Simulation summary

| Formula | Symmetry | System | Functional | Remark | Result |
|---|---|---|---|---|---|
| Nb at the coincidence interface of Mo(110) with bcc Ta(110) | - | one solute atom per 0.63 nm², matched at 9:8 surface cells, rotated by 19.5°, Ta strained by 1.1% and 1.1% | DFT (r2SCAN) | not checked against measurements; an idealized interface, with no sites tried inside the Ta; an atom of the conductor has entered the other material | surface segregation energy, substitutional solute in bulk Mo to the Mo fracture surface, negative if bound -0.20 eV |
| beta-trisilicon tetranitride | - | Si-on-N antisite, charge +2, spin 1/2, on the N site with 3 Si at a mean 1.73 Å, about C1 symmetry, nucleus: Si with 3 N at 1.69 to 1.72 Å and 1 Si at 2.21 Å, 2.21 Å from the atom with the most spin | DD-PBE0 on HSE06 geometries | the isotropic part lacks core polarization | ²⁹Si a_iso -20.6 MHz; axial component b of the ²⁹Si hyperfine tensor (A∥ = a + 2b) -4.27 MHz |
| amorphous HfO2 surface with an OH density of 6.7 nm⁻² | - | reaction O-H* + Hf(OtBu)4 → O-Hf(OtBu)3* + tBuOH (Hf(OtBu)4 = tetrakis(tert-butoxo)hafnium) at a full inhibitor layer of acetic acid (bound by AcOH + OH* → C2H3O2* + H2O; 6.7 per nm²), less one molecule per cell,, 10 Pa gas pressure, 1.19 nm² cell | transition-state theory on r²SCAN+rVV10 | not checked against measurements; a higher saddle may lie on the way; a surface atom is drawn up, over an unknown barrier; an unconfirmed saddle; one patch of a glass that a learned potential made; with estimated vibrations | log10 of the backward rate constant (s⁻¹) at 250 °C 10.2; log10 of the reaction probability at 250 °C -10.7 |
| the aqueous oxidation of the Ge-Si bond of GeH(GeH3)2-SiH3 (a cluster model of SiGe) by H2O2 | - | 3 further explicit waters, etchant at 1 mol/L, an alternative to the lowest path found, one-step oxidation | r²SCAN-D4/SMD//B3LYP-D4 | this method missed its lab check; ωB97M-V's barriers for Ge and SiGe are far above those from measured etch rates | Gibbs free energy barrier at 25 °C (largest rise from the reactants or any preceding minimum) 86.6 kJ mol⁻¹ |
| amorphous Al2O3 surface with an OH density of 7.2 nm⁻² | - | reaction [CH3O3S]* + MoO2Cl2 → Cl* + [CH3O3S]MoO2Cl at a full inhibitor layer of methanesulfonic acid (bound by MeSO3H + OH* → CH3SO3* + H2O; 3.6 per nm²), in-plane cell area 1.11 nm² | r²SCAN+rVV10 | not checked against measurements; one patch of a glass that a learned potential made; the slab has a lower form | E(separated products) − E(separated reactants) 0.95 eV |
| wurtzite aluminium nitride | - | Si incorporated on the N sublattice, charge +1, spin 1, about Cs symmetry, nucleus: N with 4 Al at 1.88 to 1.91 Å, 3.25 Å from the atom with the most spin | hybrid DFT (HSE06) | - | isotropic hyperfine parameter A_iso of ¹⁴N 3.64 MHz; ¹⁴N dipolar HFCC A_dip (A∥ = A_iso + 2A_dip) 1.10 MHz; CQ(¹⁴N) 0.34 MHz; electric field gradient asymmetry parameter 0.01; Voronoi atomic spin population ρ 0.042 electrons; atomic s spin population ρs (PAW sphere) 0.003 electrons |
| gas-phase reaction Si(CH3)2(N(CH3)2)2 + Si(NH2)4 → Si(CH3)2(NH2)(N(CH3)2) + Si(NH2)3(N(CH3)2) | - | second reactant: a molecular model of an amino group; surface modeled: silicon nitride | transition-state theory with Eckart tunneling on r²SCAN-D4//ωB97X-D3(BJ) | not checked against measurements; one step's saddle wasn't found in DFT | log10 of the bimolecular rate constant in cm³/(molecule·s) at 100 °C (high-pressure limit) -33.6; log10 of the bimolecular rate constant in cm³/(molecule·s) at 200 °C (high-pressure limit) -30.0; log10 of the bimolecular rate constant in cm³/(molecule·s) at 300 °C (high-pressure limit) -27.7; log10 of the bimolecular rate constant in cm³/(molecule·s) at 400 °C (high-pressure limit) -26.0 |
| TaCl5 adsorbed on a freestanding MoS2 monolayer with one S vacancy per 16 top-layer S sites | - | intact molecule, surface coverage 0.72 nm^-2 | rev-vdW-DF2//r²SCAN+rVV10 | not checked against measurements | adsorbate binding energy Eb (more negative = stronger binding) -0.54 eV |
| M-phase (P21/c) Hf0.5Zr0.5O2 (011) film with 12 layers of metal ions and vacuum on both sides | - | interleaved Hf and Zr atomic planes, adsorbate-free | one-shot HSE06 on r²SCAN+rVV10 orbitals and geometries | not checked against measurements | E_surf (mean of both faces) 1.54 J/m2; relative energy ΔE referenced to monoclinic P21/c bulk 302.1 meV per cation |
| zinc-blende ZnS(110), with one H2S for each top Zn, a third of them split into SH and H | - | reaction S-H* + SiMe3(NMe2) → S-SiMe3* + HNMe2 (first ligand exchange), in-plane supercell area 1.22 nm² | rev-vdW-DF2//r²SCAN+rVV10 | not checked against measurements; the reference surface relaxed to a lower form | energy of adsorption before reaction, with negative values for bound states -0.42 eV; E(separated products) − E(separated reactants) 1.29 eV; reaction energy ΔE, separated reactants → separated products, at the most favorable site found -0.41 eV; energy of the adsorbed products relative to the separated reactants, before desorption 0.88 eV; desorption energy of the gaseous product 0.42 eV |
| gas-phase dissociative electron attachment e⁻ + Si(OtBu)2 → Si(OtBu) + OtBu⁻ | - | - | PBE0-D3(BJ)//ωB97X-D3(BJ) | not checked against measurements | minimum energy thermochemically required for the reaction at 0 K 2.91 eV |
| Ca3TlN | Pm-3m | r2SCAN structure | LAK + Boltzmann transport with a constant relaxation time | the same calculation in r2SCAN missed its lab check on Hall coefficients for a constant mean free path; the mean Hall coefficient's sign depends on the scattering that is assumed | ordinary Hall coefficient R0 in the weak-field limit at 295 K (negative for electron-like carriers) 2.54 ×10⁻¹⁰ m³/C |